LiMgSbO₄ (#122) by r²SCAN => formation energy -2.17 eV per atom
Na₄Ag₂MnCl₈ (#129) by r²SCAN+rVV10 => density 3.20 g/cm³, energy above competing phases 6 meV/atom, cohesive energy 3.31 eV/atom
Ti3Ru3PtAu (P2/m) by r²SCAN => formation energy -0.62 eV per atom
Ag14Sb12O37 (Imm2) by HSE06 => theoretical band gap 0.00 eV
(013) La₂Si₃ surface (#44) by r²SCAN => surface energy 0.73 J/m²
BiScO4 (P2/c) by HSE06+D3 => theoretical band gap 2.93 eV
BiCuS₂ (#12) by r²SCAN+D4 => density 6.40 g/cm³, energy above competing phases 28 meV/atom [expt.: BiCuS2 (emplectite, Pnma): density 6.393 g/cm³ (single crystal, X-ray density, X-ray diffraction)]
Ni₁₂Au₂HgSn₅ (#42) by r²SCAN+rVV10 => theoretical band gap 0.00 eV